First-principles data

Formula	Space group	System	Method	Remark	Formation energy with Fermi level in mid gap [eV]
beta-Mo$_2$O$_8$RbSm	-	Pr at the Sm position (Pr$_\text{Sm}$), in the growth environment that most promotes this defect	r2SCAN with HSE06 band edges	-	-0.07
rhombohedral MgO$_6$PtSr$_3$	R$\bar{3}$c, no. 167	F at the O position (F$_\text{O}$), in the growth environment that most promotes this defect	r2SCAN with HSE06 band edges	-	2.02
rhombohedral barium bismuthate	R$\bar{3}$, no. 148	C at the O position (C$_\text{O}$), in the growth environment that most promotes this defect	r2SCAN with HSE06 band edges	further charges may be stable	8.23
monoclinic BiIn$_3$S$_4$	Cc, no. 9	Bi monovacancy (V$_\text{Bi}$), in the growth environment that most promotes this defect	r2SCAN+rVV10 with HSE06 band edges	further charges may be stable	0.37
stannite CZGSe	I$\bar{4}$2m, no. 121	Se monovacancy (V$_\text{Se}$), in the growth environment that most promotes this defect	r2SCAN with HSE06 band edges	further charges may be stable	1.71
monoclinic GeSSe	P2$_1$/c, no. 14	Se-on-S antisite defect (Se$_\text{S}$), in the growth environment that most promotes this defect	r2SCAN+rVV10 with HSE06 band edges	-	0.02
Sr6Sc2Al4O15	C2	F on O's site, site 4c at 0.07 0.61 0.69, in the growth that favours it most	r2SCAN with HSE06 band edges	further charges may be stable	-0.74
spinel magnesium indium sulfide	-	Co at the Mg position (Co$_\text{Mg}$), in the growth environment that most promotes this defect	r2SCAN with HSE06 band edges	-	0.14
monoclinic FMoO$_4$Tm	C2/m, no. 12	O-on-F antisite defect (O$_\text{F}$), in the growth environment that most promotes this defect	r2SCAN with HSE06 band edges	further charges may be stable	1.95
orthorhombic CuLuS$_3$Sr	Cmcm, no. 63	Li at the Sr position (Li$_\text{Sr}$), in the growth environment that most promotes this defect	r2SCAN with HSE06 band edges	-	0.10
monoclinic AsAuO$_4$	C2/c, no. 15	N at the O position (N$_\text{O}$), 8f site at (0.02, 0.23, 0.07), in equilibrium with the host's decomposition products	r2SCAN with HSE06 band edges	-	4.22
alpha-germanium monoselenide	Pnma, no. 62	Ge-on-Se antisite defect (Ge$_\text{Se}$), in the growth environment that most promotes this defect	r2SCAN+rVV10 with HSE06 band edges	further charges may be stable	1.60
trigonal barium antimonate	P$\bar{3}$1m, no. 162	interstitial Sb (Sb$_\text{i}$), in the growth environment that most promotes this defect	r2SCAN with HSE06 band edges	further charges may be stable	1.47
monoclinic BaCuP$_3$Si$_2$	P2$_1$/m, no. 11	Ge at the P position (Ge$_\text{P}$), 4f site at (0.38, 0.55, 0.25), at the chemical potential limit giving the lowest defect formation energy	r2SCAN with HSE06 band edges	further charges may be stable	1.18
CuPt-ordered AsIn$_2$P	-	In monovacancy (V$_\text{In}$), 3a (0, 0, 0), allowed μ$_i$ giving the lowest defect ΔH$_f$	r2SCAN+rVV10 with HSE06 band edges	further charges may be stable	2.18
hexagonal AsCuSr	P6$_3$/mmc, no. 194	Ge at the As position (Ge$_\text{As}$), in the growth environment that most promotes this defect	r2SCAN with HSE06 band edges	further charges may be stable	-0.08